compound  space group  system  method  computed maximum gap around the Fermi energy [eV]  computed HOMO-LUMO energy gap ΔE_HL [eV]
tetragonal NiC4N6  P42/mnm  B replacing C (B_C), 1 in 16  r2SCAN+rVV10  1.402  0.860